DFT results

We ran DFT (LDA) on RuWCN (I41md) (remark: doubtful: it includes the strain energy of another functional's geometry) and found that its enthalpy of formation is 0.21 eV per atom.

When Ti3RuZn4 (P4/mmm) is calculated with DFT-PBEsol, the calculated bandgap energy is 0.00 eV.